Calculated properties

AlO₃Sc (space group I4/mcm, tetragonal) by MACE-MPA-0+D3(BJ) (machine-learned potential) (remark: without LO-TO splitting) → highest optical phonon frequency at Γ 907 cm-1
chalcopyrite As₂CdSi by DFT (r2SCAN) (remark: without LO-TO splitting) → highest optical phonon frequency at Γ 387 cm-1
Ag2Cu3InSn2 (space group Pm) by MACE-MPA-0 (machine-learned potential) (remark: without LO-TO splitting) → highest optical phonon frequency at Γ 174 cm-1
Ag₅InO₆P (space group P312, trigonal) by MACE-MPA-0 (machine-learned potential) (remark: without LO-TO splitting) → highest optical phonon frequency at Γ 635 cm-1
Ag₅CuSn₂ (space group Pmm2, orthorhombic) by PET-MAD-S 1.6 (machine-learned potential) (remark: without LO-TO splitting) → highest optical phonon frequency at Γ 160 cm-1
Mg3ZnO4 (space group Pm-3m) by DFT-PBEsol (remark: without LO-TO splitting) → highest optical phonon frequency at Γ 517 cm-1
Al₂AsSb (space group R3m, rhombohedral) by DFT (LDA) (remark: without LO-TO splitting) → highest optical phonon frequency at Γ 362 cm-1
MoPtTi₂ (space group Fm-3m, cubic) by rev-vdW-DF2 (remark: without LO-TO splitting) → highest optical phonon frequency at Γ 265 cm-1
CoCuNi₂ (space group Cmmm, orthorhombic) by EAM (force field) (remark: without LO-TO splitting) → highest optical phonon frequency at Γ 315 cm-1
Ti2PbSnO6 (space group Pmm2) by SevenNet-l3i5 (machine-learned potential) (remark: without LO-TO splitting) → highest optical phonon frequency at Γ 653 cm-1
RbKAu2 (space group Fm-3m), at 4 GPa by DFT-PBE (remark: without LO-TO splitting) → highest optical phonon frequency at Γ 128 cm-1
tetragonal MgMoO₆Sr₂, ε_[100] = +2.4%, uniaxial by DFT-PBEsol (remark: without LO-TO splitting) → highest optical phonon frequency at Γ 801 cm-1